First-principles data

RPBE//rev-vdW-DF2 run on CH3CH2C adsorbed on the Mo(321) surface (remark: the same calculation in rev-vdW-DF2 missed its lab check) finished: formation energy (against CH4(g) and H2(g)) = 2.51 eV